HSE06-D3(BJ)//r²SCAN+rVV10 with a ωB97M-V cluster correction predicts that the etch step (*Si)SiHF2 + H2O(g) → *SiH + SiHF2(OH)(g) (H2O breaking the last Si-Si back bond) on Si(111) with a monolayer of H (one on each outermost Si atom) (1.15 nm² surface cell) (remark: not checked against measurements) has an adsorption energy before reaction (negative if bound) of -0.20 eV, a reaction energy (from the separated reactants to the separated products) of -1.01 eV, a reaction energy (from the separated reactants to the adsorbed products, before desorption) of -1.20 eV and a desorption energy of the gaseous product of 0.19 eV.
HSE06-D3(BJ)//r²SCAN+rVV10 with a ωB97M-V cluster correction predicts that the etch step (*NH)SiF3 + H2O(g) → *NH2 + SiF3(OH)(g) (H2O breaking the last Si-N back bond) on α-cristobalite SiO2(101) with 4.9 single silanols per nm² (1.63 nm² cell) (remark: not checked against measurements) has an adsorption energy before reaction (negative if bound) of -0.78 eV, a reaction energy (from the separated reactants to the separated products) of -0.09 eV and a reaction energy (from the separated reactants to the adsorbed products, before desorption) of -1.04 eV.